evGW@r²SCAN gives F1 Rb3 S1 (Pm-3m) an E_onset (α = 10 μm⁻¹) of 5.450 eV, a 589 nm reflectivity of 6.589 %, a RI at 589 nm of 1.691, a k at 589 nm of 0.000, a RI at 193 nm of 2.209 and a k at 193 nm of 0.441.
HSE06 hybrid DFT predicts that P2 Si1 Zn1 (Pna2_1) (-0.75% [100] uniaxial strain) has an E_onset (α = 10 μm⁻¹) of 3.487 eV, a 589 nm reflectivity of 26.46 %, a RI at 589 nm of 3.119, a k at 589 nm of 0.000, a RI at 193 nm of 2.214 and a k at 193 nm of 2.687. Experimentally, unstrained P2 Si1 Zn1 (I-42d) has a refractive index of 3.06 (at 900 nm, in the basal plane, 300 K).
BEEF-vdW gives Lu1 Mo1 N3 (Ama2) an E_onset (α = 10 μm⁻¹) of 1.819 eV, a 589 nm reflectivity of 31.56 %, a RI at 589 nm of 3.396, a k at 589 nm of 0.724, a RI at 193 nm of 2.117 and a k at 193 nm of 1.819.
r2SCAN meta-GGA predicts that Hg1 Mg2 S4 Zn1 (Cm) (-1.5% biaxial strain parallel to (010)) has an E_onset (α = 10 μm⁻¹) of 3.088 eV, a 589 nm reflectivity of 19.99 %, a RI at 589 nm of 2.599, a k at 589 nm of 0.200, a RI at 193 nm of 2.646 and a k at 193 nm of 1.526.